First-principles data

CoSn4 (Ccce); HISS; atomic volume 21.4 Å^3/atom
MgSc2Co (P4/mmm); DFT-HSE06; formation energy -0.37 eV per atom
CsNaMgPb (Ama2), -0.75% uniaxial strain along [001]; DFT-PBEsol; total energy per atom referenced to zero strain 0.187 meV atom⁻¹; longitudinal stress in uniaxial tension (+) or compression (−) -0.171 GPa
Pt5Ni (P4/mmm), spins ferromagnetic; DFT-PBEsol; formation energy -0.03 eV per atom